Task: estimate the AM05 result for Cs2KYBr6 (Fm-3m, cubic) ((001) in-plane biaxial strain of +3.6%).
Answer: calculated band gap 4.28 eV

Q: What does DFT-LDA give for ordered CdSe0.125Te0.875 (Pmm2, orthorhombic) (at the lattice parameters of Hg8SeTe7)?
A: The hole mass (harmonic mean over directions) is 0.097 m_e.

Q: What does DFT (PBEsol) give for Cu2Au2Sn (P3m1, trigonal)?
A: The volume is 16.8 Å³ per atom.

Task: estimate the SevenNet-l3i5 (machine-learned potential) result for ordered Zr0.5Ti0.5PdCuAl (P-4m2, tetragonal).
Answer: volume 15.3 Å³ per atom

Q: What does DFT (PBEsol) give for Ta3TiC2Si2 (P3m1, trigonal)?
A: The elastic constant C33 is 337.0 GPa, the elastic constant C44 is 188.3 GPa, the Poisson's ratio (Hill average) is 0.301, the longitudinal speed of sound in a polycrystal is 5.787 km/s, the transverse speed of sound in a polycrystal is 3.087 km/s and the elastic Debye temperature is 433.7 K.

Task: estimate the DFT (r2SCAN) result for Pd3NiAu2 (P4/mmm, tetragonal).
Answer: density of states within about 0.2 eV of the Fermi level 0.644 states/eV per atom, spin polarisation near the Fermi level -50.99 % and largest spin moment on one atom 1.078 μB

Task: estimate the DFT (r2SCAN) result for cubic perovskite potassium niobate (under uniaxial strain of +3% in the [001] direction).
Answer: onset of strong absorption (10 per μm) 2.730 eV, reflectance at 589 nm 20.77 %, refractive index at 589 nm 2.675, extinction coefficient at 589 nm 0.000 and refractive index at 193 nm 1.441
When unstrained KNbO3 (Amm2) is measured, the refractive index is 2.2 (single crystal, at 633 nm).

Q: What does PET-OMAD-S (machine-learned potential) give for ordered YAl0.5In0.5N2 (Cmmm, orthorhombic)?
A: The shear modulus (Hill average) is 107.6 GPa, the Young's modulus (Hill average) is 262.1 GPa, the Poisson's ratio (Hill average) is 0.219, the longitudinal speed of sound in a polycrystal is 6.981 km/s, the transverse speed of sound in a polycrystal is 4.189 km/s and the elastic Debye temperature is 591.0 K.

Task: estimate the BEEF-vdW result for Ca3ZnO (Pm-3m, cubic).
Answer: calculated band gap 0.00 eV

Q: What does DFT-LDA give for ferric sulfide (C2/m, monoclinic)?
A: The density of states within about 0.2 eV of the Fermi level is 0.913 states/eV per atom, the spin polarisation near the Fermi level is -37.99 % and the largest spin moment on one atom is 2.425 μB.

Task: estimate the DFT (r2SCAN) result for In4Pd6SnPb (C2/m, monoclinic) ((100) plane strained biaxially by +1%, remaining dimensions unchanged).
Answer: density of states within about 0.4 eV of the Fermi level 0.306 states/eV per atom, energy relative to the unstrained cell 2.692 meV/atom and mean in-plane stress, positive in tension 2.279 GPa

Task: estimate the PBEsol+SOC result for Fe2Co (P-3m1, trigonal) ((0001) plane strained biaxially by +2.4%, remaining dimensions unchanged).
Answer: density of states within about 0.2 eV of the Fermi level 0.666 states/eV per atom, largest spin moment on one atom 2.561 μB and largest orbital moment on one atom, in size 0.087 μB

Q: What does hybrid DFT (HSE06) give for ordered Zr3Ga0.5Al0.5 (P-6m2, hexagonal)?
A: The calculated band gap is 0.00 eV.

Task: estimate the SevenNet-l3i5 (machine-learned potential) result for Au6In5 (C2/m, monoclinic) (remark: doubtful: it relaxed to a cell whose proportions differ from the given one's by over 8%).
Answer: volume 22.2 Å³ per atom

Q: What does hybrid DFT (HSE06) give for In2GaSb3 (C2/c) (remark: doubtful: it includes the strain energy of another functional's geometry)?
A: The formation energy is 0.03 eV per atom.

Task: estimate the DFT (r2SCAN) result for MgCu4Sn-type MgLaNi4 ((001) in-plane biaxial strain of +1.5%).
Answer: density of states within about 0.2 eV of the Fermi level 0.907 states/eV per atom, energy relative to the unstrained cell 2.859 meV/atom and mean in-plane stress, positive in tension 2.201 GPa